Simulation summary

NaBaIrH6 (sodium barium iridium hydride) [F-43m, #216]
functional: DFT (r2SCAN)
NN Ir–H separation: 1.67 Å
NN Ba–H separation: 2.77 Å
NN Na–H separation: 2.77 Å

SrPd2Al [P63/mmc]
functional: DFT (r2SCAN)
NN Pd–Al separation: 2.57 Å
NN Sr–Pd separation: 3.24 Å

Na2USnS4 (sodium uranium tin sulfide) [P2/m, #10]
functional: DFT (r2SCAN)
NN U–S separation: 2.67 Å
NN Sn–S separation: 2.87 Å
NN Na–S separation: 2.89 Å

Na4Li5(BO3)3 [C2/c, #15]
functional: DFT (r2SCAN)
NN B–O separation: 1.37 Å
NN Li–O separation: 1.87 Å
NN Na–O separation: 2.25 Å

Ba-Pd-Al compound Ba2Pd2Al [C2/c, #15]
functional: DFT (r2SCAN)
NN Pd–Al separation: 2.57 Å
NN Ba–Pd separation: 3.30 Å

V-W-Mo compound V4WMo5 [P4/mmm, #123]
functional: DFT (r2SCAN)
NN V–Mo separation: 2.66 Å
NN W–Mo separation: 2.70 Å

Sr3SnN (strontium tin nitride) [Pm-3m, #221]
functional: r²SCAN+rVV10
NN Sr–N separation: 2.61 Å
NN Sr–Sn separation: 3.69 Å

Mg-Pd-Bi compound Mg2PdBi2 [Ibam, #72]
functional: DFT (r2SCAN)
NN Mg–Pd separation: 2.75 Å
NN Pd–Bi separation: 2.84 Å

Ba8Rh2N (barium rhodium nitride) [C2/m, #12]
functional: r²SCAN+rVV10
NN Ba–N separation: 2.60 Å
NN Ba–Rh separation: 2.91 Å

Ho5NiSb2 (holmium nickel antimonide) [Pnma, #62]
functional: r²SCAN+rVV10
NN Ho–Ni separation: 2.69 Å
NN Ho–Sb separation: 3.06 Å

La2(SeO4)3 [C2/c]
functional: DFT (r2SCAN)
NN Se–O separation: 1.62 Å
NN La–O separation: 2.42 Å

Y7NiS5 (yttrium nickel sulfide) [Cmcm, #63]
functional: DFT (r2SCAN)
NN Y–S separation: 2.71 Å
NN Y–Ni separation: 2.79 Å

YbMgSi (ytterbium magnesium silicide) [Pnma, #62]
functional: DFT (r2SCAN)
NN Mg–Si separation: 2.71 Å
NN Yb–Si separation: 3.02 Å

Y-V-Co compound Y3VCo8 [R3m, #160]
functional: DFT (r2SCAN)
minimum Co–Co interatomic distance: 2.36 Å
NN V–Co separation: 2.39 Å
NN Y–Co separation: 2.92 Å

Zr3Pd2Si4 [C2/m]
functional: DFT (r2SCAN)
NN Pd–Si separation: 2.35 Å
NN Zr–Si separation: 2.71 Å

PbC4NH5S2 [P-1]
functional: DFT (r2SCAN)
NN N–H separation: 1.02 Å
NN H–C separation: 1.08 Å
minimum C–C interatomic distance: 1.40 Å
NN C–S separation: 1.76 Å
NN N–Pb separation: 2.67 Å

Sc-Pd-Cu-Al compound Sc4PdCu2Al [R-3m, #166]
functional: DFT (r2SCAN)
NN Sc–Cu separation: 2.75 Å
NN Sc–Pd separation: 2.77 Å
NN Sc–Al separation: 2.88 Å

Cr3Si-type Nb3Pt
functional: DFT (r2SCAN)
minimum Nb–Nb interatomic distance: 2.59 Å
NN Nb–Pt separation: 2.89 Å

Sc-Zn compound ScZn5 [P6/mmm, #191]
functional: DFT (r2SCAN)
minimum Zn–Zn interatomic distance: 2.53 Å
NN Sc–Zn separation: 2.96 Å

ScMgAu4 [C2/m]
functional: DFT (r2SCAN)
NN Mg–Au separation: 2.84 Å
minimum Au–Au interatomic distance: 2.85 Å
NN Sc–Au separation: 2.87 Å

BaCu2F8 (barium copper fluoride) [P-1, #2]
functional: DFT (r2SCAN)
NN Cu–F separation: 1.83 Å
NN Ba–F separation: 2.63 Å

C11H21AlO6 [P-1, #2]
functional: r²SCAN+rVV10
NN H–C separation: 1.09 Å
NN C–O separation: 1.21 Å
NN Al–O separation: 1.87 Å

SrNiGaGe2 [I-4m2]
functional: DFT (r2SCAN)
NN Ga–Ge separation: 2.50 Å
NN Ni–Ge separation: 2.50 Å
NN Sr–Ge separation: 3.25 Å

Pd-Au-In compound Pd2AuIn2 [Cmc2_1, #36]
functional: DFT (r2SCAN)
NN Pd–In separation: 2.75 Å
NN Au–In separation: 2.78 Å

Li3SbS3 [Pna21]
functional: DFT (r2SCAN)
NN Li–S separation: 2.43 Å
NN Sb–S separation: 2.44 Å

Ca5TaN5 [Pbcm]
functional: DFT (r2SCAN)
NN Ta–N separation: 1.93 Å
NN Ca–N separation: 2.38 Å

Tl3WF6 (thallium tungsten fluoride) [C2/m, #12]
functional: r²SCAN+U
NN W–F separation: 2.07 Å
NN Tl–F separation: 2.70 Å

BaCdB2O5 [C2, #5]
functional: DFT (r2SCAN)
NN B–O separation: 1.36 Å
NN Cd–O separation: 2.16 Å
NN Ba–O separation: 2.71 Å

Zr6AgSb2 (zirconium silver antimonide) [P-62m, #189]
functional: DFT (r2SCAN)
NN Zr–Ag separation: 2.75 Å
NN Zr–Sb separation: 2.96 Å

GdAuAl4Ge2 [R-3m]
functional: DFT (r2SCAN)
NN Au–Al separation: 2.56 Å
NN Al–Ge separation: 2.58 Å
NN Gd–Ge separation: 3.00 Å

PdRuCl6 (palladium ruthenium chloride) [C2/m, #12]
functional: r²SCAN+rVV10
NN Ru–Cl separation: 2.26 Å
NN Pd–Cl separation: 2.32 Å

La2TiPt4Ge3 (lanthanum titanium platinum germanide) [P-4m2, #115]
functional: DFT (r2SCAN)
NN Pt–Ge separation: 2.47 Å
NN Ti–Pt separation: 2.57 Å
NN La–Ge separation: 3.31 Å